DFT results

[SCAN] ordered Mg0.25Zn0.75O (#25), (001) biaxial strain, ε = +1.5%: me* = 0.24 m_0
[GGA-PBEsol] Ba2SrTi3O9 (#65): me* = 0.56 m_0